Crystal; Case; Theory; Remark; Ti 2p3/2 core-level binding energy relative to E_F (calibrated against one experimental peak) [eV]
fully oxygen-covered TiN(111), with the O adatoms extending the N sublattice and a third of them carrying H; "surface Ti atom (bonded to 3 O, and to O and C of the adsorbate; 0.7 Å above the adsorbate-free surface's top heavy atom) beside intact adsorbed benzaldehyde, coverage = 1.08/nm2"; RPBE ΔSCF on r2SCAN+rVV10 geometries; "its lab check passed, but had no case like this; an idealized termination; its calibration, in a metal, may not carry over; a bond of the surface opens"; 455.34
bare C54-TiSi2(001); "surface Ti atom (bonded to 8 Si, and to Cl and Al of the adsorbate; 0.1 Å above the adsorbate-free surface's top heavy atom) beside reacted AlCl3 (inserted into a surface bond), coverage 0.64 per nm²"; r2SCAN ΔSCF on r2SCAN+rVV10 geometries; "its lab check passed, but had no case like this; the thin slab distorts; the surface is metastable, as it has a lower form; its calibration, in a metal, may not carry over; other products may be lower"; 454.16